Simulation summary

Compound & Case & Theory & Remark & Vacuum level offset ΔE$_{vac}$ (positive polar face minus negative polar face) [eV] & Ionisation potential shift relative to the clean slab (measured from the bulk valence band maximum, averaged over the two faces) [eV] \\
\hline
freestanding (111)-oriented Hf$_{0.5}$Zr$_{0.5}$O$_2$ thin film 3 cation layers thick, cut from the ferroelectric orthorhombic Pca2_1 phase & [001] polar axis, Hf and Zr on alternating atomic planes, H$_2$O adsorbed on both surfaces at 4 per 45 Å² each & r2SCAN+rVV10 & not checked against measurements; some molecules are loosely bound and turn easily; sensitive to the arrangement of H & -2.38 & -0.66 \\